Computed values

Crystal; System; Functional; Remark; (+1/-1) charge transition level above the VBM of In0.5Ga0.5As [eV]
normal As-As bond with an extra H atom near the Al2O3/In0.5Ga0.5As(001) interface with As termination; 1.2 Å from interface 2 on the In0.5Ga0.5As side, bottom As-terminated In0.5Ga0.5As(001) surface in contact with Al2O3; HISS; "one site in one model; the passivant doesn't stay bonded at the defect; includes a wider rearrangement of the stack; the same calculation in HSE06 missed its lab check"; 0.77